compound & symmetry & case & method & DOS near E$_F$ (about ±0.2 eV) [states/eV per atom] & electron spin polarization in an energy window around E$_F$ [%] & largest atomic spin magnetic moment [μ_B] & ΔE vs. the undeformed cell [meV/atom] & average in-plane stress (σ$_{xx}$ + σ$_{yy}$)/2 (tensile > 0) [GPa] \\
\hline
Mn2Ge & P63/mmc & +1% biaxial strain in the (0001) plane, other dimensions held & OFR2 & 0.750 & -10.98 & 2.696 & 3.129 & 4.324 \\